Simulation summary

r²SCAN + T-matrix and Boltzmann transport predicts that Cu on C's site in C [Fd-3m] (charge -1, 2 unpaired electrons, no free-carrier scattering, 1e20 defects/cm³) (remark: this method missed its lab check on dopants that give free carriers; leaves out scattering by the defect's spin or reorientation; rough, as its spin state depends on the k-points) has a κ_L (300 K, defect mass perturbation only) of 637 W m⁻¹ K⁻¹ and a lattice thermal conductivity κ_L at 300 K including only the force-constant perturbation of the defect of 503 W m⁻¹ K⁻¹.
DFT-HSE06 gives a defect pair of interstitial hydrogen and an iron atom occupying a gallium lattice site in wurtzite GaN [P6_3mc, no. 186] (charge +1, spin 5/2, about C3v symmetry, nucleus: Ga with 4 N at 1.90 to 2.01 Å and 1 Fe at 2.65 Å, 2.65 Å from the atom with the most spin, mean of 3 alike) (remark: the isotropic part lacks core polarization) a principal value of A(⁶⁹Ga) closest to zero of -0.11 MHz, a gallium-69 hyperfine parameter along the principal axis of second-strongest coupling of 0.90 MHz and a ⁶⁹Ga principal hyperfine coupling constant (largest in magnitude) of 2.72 MHz.